An O atom (bonded to 1 Ga and 3 Zn at 1.85 to 2.29 Å) in a-Ga-Zn-O (cation ratio Ga:Zn = 1:5) (pristine, quenched model 6) was studied in HSE06 on r2SCAN geometries (remark: such values missed their lab check; a learned potential made the glass), where its ¹⁷O C_Q equals 3.45 MHz.

Within r2SCAN meta-GGA, an O atom (bonded to 2 In and 2 Ga; 3.31 Å from the defect) at interstitial H (charge -1; as a hydroxyl; nearest metals In at 2.4 Å, Ga at 2.4 Å, Ga at 2.5 Å, Ga at 2.8 Å and Ga at 3.1 Å) in a-In-Ga-O (cation ratio In:Ga = 1:1) (remark: such values missed their lab check; a learned potential made the glass; it may ionize in a larger cell; metals trap two of the electrons, and in HSE06 such forms are almost never as stable as charge +1) is found to have a ¹⁷O C_Q of -2.30 MHz and a quadrupolar asymmetry parameter ηQ of 0.84.

Within HSE06 on r2SCAN geometries, an O atom (bonded to 2 In and 1 Ga; 3.94 Å from the defect) at interstitial H (charge +1; as a hydroxyl; nearest metals Ga at 2.4 Å, In at 2.6 Å, In at 2.7 Å, In at 2.9 Å and In at 3.1 Å) in a-In-Ga-O (cation ratio In:Ga = 3:1) (remark: such values missed their lab check; a learned potential made the glass) is found to have a ¹⁷O C_Q of 4.14 MHz.

An O atom (bonded to 3 In and 1 Ga at 1.86 to 2.32 Å) in amorphous In-Ga-Zn-O (In:Ga:Zn = 1:2:1) (pristine, quenched model 5) was studied in r2SCAN meta-GGA (remark: such values missed their lab check; a learned potential made the glass; the sign means little, as η is near 1), where its ¹⁷O C_Q equals -2.46 MHz and its quadrupolar asymmetry parameter ηQ equals 0.90.

An O atom (bonded to 3 Ga; 3.15 Å from the defect) at interstitial H (charge +1; as a hydroxyl; nearest metals Ga at 2.4 Å, Ga at 2.4 Å, Ga at 2.8 Å, Ga at 3.0 Å and Ga at 3.1 Å) in a-Ga-Zn-O (cation ratio Ga:Zn = 5:1) was studied in HSE06 on r2SCAN geometries (remark: such values missed their lab check; a learned potential made the glass), where its ¹⁷O C_Q equals 4.96 MHz.

An O atom (bonded to 3 In at 2.05 to 2.14 Å) in amorphous In-Ga-Zn-O (In:Ga:Zn = 2:1:3) (pristine, quenched model 7) was studied in HSE06 on r2SCAN geometries (remark: such values missed their lab check; a learned potential made the glass), where its ¹⁷O C_Q equals 3.63 MHz.

An O atom (bonded to 1 In and 3 Zn at 1.94 to 2.30 Å) in a-In-Zn-O (cation ratio In:Zn = 2:1) (pristine, quenched model 6) was studied in HSE06 on r2SCAN geometries (remark: such values missed their lab check; a learned potential made the glass), where its ¹⁷O C_Q equals -2.91 MHz.

An O atom (bonded to 1 In and 3 Zn; 3.84 Å from the defect) at interstitial H (charge -1; as a hydroxyl; nearest metals Zn at 2.4 Å, In at 2.5 Å, Zn at 2.6 Å, In at 2.7 Å and Zn at 2.7 Å) in a-In-Zn-O (cation ratio In:Zn = 1:2) was studied in LAK on r2SCAN geometries (remark: such values missed their lab check; a learned potential made the glass; it may ionize in a larger cell; metals trap two of the electrons, and in HSE06 such forms are almost never as stable as charge +1), where its ¹⁷O C_Q equals -1.28 MHz.

Within HSE06 on r2SCAN geometries, an O atom (bonded to 3 Ga; 3.08 Å from the defect) at an O vacancy (charge 0; the missing O was bonded to 3 Ga; nearest metals Ga at 1.4 Å, Ga at 1.7 Å, Ga at 2.1 Å, Ga at 3.1 Å and Ga at 3.6 Å) in amorphous In-Ga oxide (In:Ga = 1:5) (remark: such values missed their lab check; a learned potential made the glass) is found to have a ¹⁷O C_Q of 5.84 MHz.

An O atom (neighbours Ga at 1.88 Å (which has 4 O), Ga at 1.90 Å (4 O), Ga at 1.94 Å (4 O); 2.56 Å from the defect) at an O vacancy (charge 0; the missing O was bonded to 3 Ga; nearest metals Ga at 1.4 Å, Ga at 1.8 Å, Ga at 2.2 Å, Ga at 2.8 Å and Ga at 3.0 Å) in amorphous form of Ga2O3 was studied in HSE06 on r2SCAN geometries (remark: such values missed their lab check; a learned potential made the glass), where its ¹⁷O C_Q equals 6.59 MHz and its quadrupolar asymmetry parameter ηQ equals 0.12.

An O atom (bonded to 3 In; 3.19 Å from the defect) at an O vacancy with one H 3.6 Å away (charge -1; as H on metal; the missing O was bonded to 3 In and 1 Zn; the metals nearest to the vacant site are In at 1.7 Å, In at 2.0 Å, In at 2.3 Å, In at 3.5 Å and In at 3.9 Å) in amorphous In-Ga-Zn-O (In:Ga:Zn = 10:1:1) was studied in r2SCAN meta-GGA (remark: such values missed their lab check; a learned potential made the glass; it may ionize in a larger cell; metals trap two of the electrons, and in HSE06 such forms are almost never as stable as charge +1), where its ¹⁷O C_Q equals -3.35 MHz and its quadrupolar asymmetry parameter ηQ equals 0.59.

Within HSE06 on r2SCAN geometries, an O atom (bonded to 3 Ga; 2.57 Å from the defect) at interstitial H (charge -1; as H on metal; nearest metals Ga at 1.6 Å, Ga at 1.8 Å, Zn at 2.8 Å, Ga at 3.1 Å and In at 3.2 Å) in amorphous In-Ga-Zn-O (In:Ga:Zn = 1:4:1) (remark: such values missed their lab check; a learned potential made the glass; usually not the lowest form at this charge) is found to have a ¹⁷O C_Q of 6.32 MHz.

An O atom (bonded to 2 In and 1 Ga at 1.90 to 2.18 Å) in a-In-Ga-O (cation ratio In:Ga = 2:1) (pristine, quenched model 3) was studied in HSE06 on r2SCAN geometries (remark: such values missed their lab check; a learned potential made the glass), where its ¹⁷O C_Q equals 3.71 MHz.

An O atom (bonded to 2 Ga and 2 Zn; 3.86 Å from the defect) at interstitial H (charge +1; as a hydroxyl; nearest metals Zn at 2.3 Å, Zn at 2.4 Å, Zn at 2.6 Å, In at 2.8 Å and Zn at 3.0 Å) in amorphous In-Ga-Zn-O (In:Ga:Zn = 5:1:3) was studied in LAK on r2SCAN geometries (remark: such values missed their lab check; a learned potential made the glass), where its ¹⁷O C_Q equals 1.47 MHz.

Within LAK on r2SCAN geometries, an O atom (bonded to 1 In and 2 Ga; 2.32 Å from the defect) at interstitial H (charge -1; as a hydroxyl; nearest metals Ga at 2.5 Å, Ga at 2.6 Å, In at 2.9 Å, In at 3.1 Å and Ga at 3.3 Å) in a-In-Ga-O (cation ratio In:Ga = 1:2) (remark: such values missed their lab check; a learned potential made the glass; it may ionize in a larger cell; metals trap two of the electrons, and in HSE06 such forms are almost never as stable as charge +1) is found to have a ¹⁷O C_Q of 6.09 MHz.

An O atom (bonded to 1 Ga and 3 Zn at 1.87 to 2.24 Å) in amorphous In-Ga-Zn-O (In:Ga:Zn = 1:3:6) (pristine, quenched model 7) was studied in HSE06 on r2SCAN geometries (remark: such values missed their lab check; a learned potential made the glass; the sign means little, as η is near 1), where its ¹⁷O C_Q equals 3.16 MHz.

An O atom (bonded to 1 In, 1 Ga and 1 Zn; 2.79 Å from the defect) at an O vacancy with one H 3.9 Å away (charge -1; as H on metal; the missing O was bonded to 2 Ga and 1 Zn; the metals nearest to the vacant site are Zn at 1.2 Å, Ga at 1.8 Å, Ga at 2.2 Å, Zn at 3.1 Å and Zn at 3.6 Å) in amorphous In-Ga-Zn-O (In:Ga:Zn = 1:3:2) was studied in LAK on r2SCAN geometries (remark: such values missed their lab check; a learned potential made the glass; metals trap two of the electrons, and in HSE06 such forms are almost never as stable as charge +1; includes a lasting rearrangement of the glass), where its ¹⁷O C_Q equals 4.14 MHz.

Within HSE06 on r2SCAN geometries, an O atom (bonded to 2 In and 2 Zn; 3.95 Å from the defect) at an O vacancy (charge +2; the missing O was bonded to 3 In; nearest metals In at 2.1 Å, In at 2.3 Å, In at 2.4 Å, In at 3.0 Å and In at 3.2 Å) in amorphous In-Ga-Zn oxide (In:Ga:Zn = 5:1:6) (remark: such values missed their lab check; a learned potential made the glass) is found to have a ¹⁷O C_Q of 6.30 MHz.

An O atom (bonded to 4 In; 3.88 Å from the defect) at an O vacancy holding two H (charge 0; as two H on metals; the missing O was bonded to 3 In; nearest metals In at 2.1 Å, In at 2.2 Å, In at 2.2 Å, In at 3.0 Å and In at 3.4 Å) in amorphous In-Ga-Zn-O (In:Ga:Zn = 4:1:1) was studied in HSE06 on r2SCAN geometries (remark: such values missed their lab check; a learned potential made the glass), where its ¹⁷O C_Q equals 2.41 MHz.

Within HSE06 on r2SCAN geometries, an O atom (bonded to 4 In; 2.81 Å from the defect) at interstitial H (charge -1; as H on metal; nearest metals In at 1.8 Å, In at 2.3 Å, In at 2.5 Å, In at 3.1 Å and In at 3.1 Å) in amorphous In-Zn oxide (In:Zn = 5:1) (remark: such values missed their lab check; a learned potential made the glass; usually not the lowest form at this charge; includes a lasting rearrangement of the glass; the sign means little, as η is near 1) is found to have a ¹⁷O C_Q of 2.53 MHz.

Within LAK on r2SCAN geometries, an O atom (bonded to 1 In and 3 Zn; 2.69 Å from the defect) at an O vacancy holding one H (charge -1; as H on metal; the missing O was bonded to 2 In and 1 Zn; nearest metals In at 1.7 Å, Zn at 1.8 Å, In at 2.6 Å, Zn at 2.8 Å and In at 3.0 Å) in amorphous In-Zn oxide (In:Zn = 1:5) (remark: such values missed their lab check; a learned potential made the glass; it may ionize in a larger cell; metals trap two of the electrons, and in HSE06 such forms are almost never as stable as charge +1) is found to have a ¹⁷O C_Q of -2.74 MHz.

Within HSE06 on r2SCAN geometries, an O atom (bonded to 2 Ga and 2 Zn; 3.00 Å from the defect) at an O vacancy with one H 2.0 Å away (charge -1; as H on metal; the missing O was bonded to 1 In and 2 Ga; the metals nearest to the vacant site are In at 1.5 Å, Ga at 2.0 Å, Ga at 2.6 Å, Zn at 3.3 Å and Ga at 3.4 Å) in amorphous In-Ga-Zn oxide (In:Ga:Zn = 2:3:1) (remark: such values missed their lab check; a learned potential made the glass; it may ionize in a larger cell; metals trap two of the electrons, and in HSE06 such forms are almost never as stable as charge +1) is found to have a ¹⁷O C_Q of -2.77 MHz.

An O atom (bonded to 3 In; 2.81 Å from the defect) at an O vacancy (charge 0; the missing O was bonded to 1 In, 1 Ga and 1 Zn; nearest metals Ga at 1.6 Å, In at 1.6 Å, Zn at 2.0 Å, In at 3.3 Å and Zn at 3.4 Å) in amorphous In-Ga-Zn-O (In:Ga:Zn = 2:1:2) was studied in HSE06 on r2SCAN geometries (remark: such values missed their lab check; a learned potential made the glass), where its ¹⁷O C_Q equals 5.32 MHz.

An O atom (bonded to 2 In and 1 Ga at 1.81 to 2.22 Å) in amorphous In-Ga-Zn-O (In:Ga:Zn = 3:2:1) (pristine, quenched model 3) was studied in r2SCAN meta-GGA (remark: such values missed their lab check; a learned potential made the glass; the sign means little, as η is near 1), where its ¹⁷O C_Q equals 5.04 MHz and its quadrupolar asymmetry parameter ηQ equals 0.93.